* CdYbBaSbP (space group Cmc2_1): r²SCAN+rVV10 mean energy of the filled phosphorus 3p states measured from the Fermi level -2.94 eV
* ZrPa3Cs3Te8 (space group R-3m): r²SCAN+rVV10 mean energy of the filled zirconium 4d states measured from the Fermi level -2.58 eV, 5s orbital population per Te atom (occupied states) 1.7, mean energy of the filled tellurium 5s states measured from the Fermi level -11.51 eV, 5p orbital population per Te atom (occupied states) 4.5, mean energy of the filled tellurium 5p states measured from the Fermi level -3.06 eV
* La6GeSb5 (space group C2/m): r²SCAN+rVV10 mean energy of the filled germanium 4p states measured from the Fermi level -0.60 eV, 5s orbital population per Sb atom (occupied states) 1.5, mean energy of the filled antimony 5s states measured from the Fermi level -8.21 eV, 5p orbital population per Sb atom (occupied states) 3.8, mean energy of the filled antimony 5p states measured from the Fermi level -1.42 eV
* GaBa3Sb (space group C2/m): r²SCAN+rVV10 mean energy of the filled antimony 5s states measured from the Fermi level -8.64 eV, 5p orbital population per Sb atom (occupied states) 4.9, mean energy of the filled antimony 5p states measured from the Fermi level -1.88 eV
* neptunium antimonide (space group Fm-3m): r²SCAN+rVV10 mean energy of the filled antimony 5p states measured from the Fermi level -2.31 eV
* InZr4C2As (space group P-6m2): r2SCAN mean energy of the filled carbon 2p states measured from the Fermi level -3.02 eV, 4s orbital population per As atom (occupied states) 1.5, mean energy of the filled arsenic 4s states measured from the Fermi level -10.83 eV, 4p orbital population per As atom (occupied states) 3.7, mean energy of the filled arsenic 4p states measured from the Fermi level -2.81 eV
* Ba2Y3Te6 (space group C2/m): r²SCAN+rVV10 mean energy of the filled tellurium 5p states measured from the Fermi level -3.57 eV
* SnInBa2Te5 (space group Cmc2_1): r²SCAN+rVV10 mean energy of the filled tin 5s states measured from the Fermi level -6.35 eV, 5p orbital population per Sn atom (occupied states) 2.0, 5s orbital population per Te atom (occupied states) 1.8, mean energy of the filled tellurium 5s states measured from the Fermi level -10.56 eV, 5p orbital population per Te atom (occupied states) 4.8, mean energy of the filled tellurium 5p states measured from the Fermi level -1.93 eV
* SnNi3Se4 (space group C2): r2SCAN mean energy of the filled selenium 4p states measured from the Fermi level -4.29 eV
* Ce2AgBr8 (space group C2/m): r²SCAN+rVV10 mean energy of the filled bromine 4p states measured from the Fermi level -2.58 eV
* Bi2Y4PTe (space group P2/m): r²SCAN+rVV10 mean energy of the filled phosphorus 3p states measured from the Fermi level -3.22 eV, 5s orbital population per Te atom (occupied states) 1.6, mean energy of the filled tellurium 5s states measured from the Fermi level -12.78 eV, 5p orbital population per Te atom (occupied states) 4.5, mean energy of the filled tellurium 5p states measured from the Fermi level -4.46 eV
* Ta2Sc4Ge3C3 (space group C2/c): r2SCAN mean energy of the filled germanium 4p states measured from the Fermi level -2.91 eV, 2p orbital population per C atom (occupied states) 3.4, mean energy of the filled carbon 2p states measured from the Fermi level -3.34 eV
* ThAg3Br2Cl6 (space group C2/m): r²SCAN+rVV10 mean energy of the filled bromine 4p states measured from the Fermi level -2.12 eV, 3p orbital population per Cl atom (occupied states) 5.4, mean energy of the filled chlorine 3p states measured from the Fermi level -2.93 eV
* LaNi2GeP (space group P4/nmm): r2SCAN mean energy of the filled germanium 4s states measured from the Fermi level -8.94 eV, 4p orbital population per Ge atom (occupied states) 2.9, mean energy of the filled germanium 4p states measured from the Fermi level -3.64 eV, 3p orbital population per P atom (occupied states) 3.8, mean energy of the filled phosphorus 3p states measured from the Fermi level -4.15 eV
* Sb2Po2S (space group R-3m): r²SCAN+rVV10 mean energy of the filled sulfur 3p states measured from the Fermi level -3.33 eV
* Ni2PaCaP2 (space group P-3m1): r2SCAN mean energy of the filled phosphorus 3p states measured from the Fermi level -3.73 eV
* NbCr3Cu2S8 (space group Pmna): r2SCAN mean energy of the filled sulfur 3p states measured from the Fermi level -3.80 eV
* Y4GeTe4 (space group C2/m): r²SCAN+rVV10 mean energy of the filled tellurium 5s states measured from the Fermi level -11.14 eV, 5p orbital population per Te atom (occupied states) 4.6, mean energy of the filled tellurium 5p states measured from the Fermi level -2.72 eV
* La3SbSe2 (space group P-3m1): r²SCAN+rVV10 mean energy of the filled antimony 5p states measured from the Fermi level -2.37 eV, 4p orbital population per Se atom (occupied states) 4.5, mean energy of the filled selenium 4p states measured from the Fermi level -4.39 eV
* SnNiSe4 (space group Imma): r2SCAN mean energy of the filled selenium 4p states measured from the Fermi level -2.78 eV
* PdYAs (space group P-62m): r2SCAN mean energy of the filled arsenic 4p states measured from the Fermi level -3.77 eV
* AgBiGeTe3 (space group Imm2): r²SCAN+rVV10 mean energy of the filled germanium 4s states measured from the Fermi level -7.57 eV, 4p orbital population per Ge atom (occupied states) 2.1, 5s orbital population per Te atom (occupied states) 1.8, mean energy of the filled tellurium 5s states measured from the Fermi level -11.34 eV, 5p orbital population per Te atom (occupied states) 4.4, mean energy of the filled tellurium 5p states measured from the Fermi level -2.93 eV
* NpCrK2Se4 (space group P2/m): r²SCAN+rVV10 mean energy of the filled neptunium 5f states measured from the Fermi level -0.91 eV, 4p orbital population per Se atom (occupied states) 4.8, mean energy of the filled selenium 4p states measured from the Fermi level -3.11 eV
* SnTe5 (space group C2/m): r²SCAN+rVV10 mean energy of the filled tellurium 5p states measured from the Fermi level -2.61 eV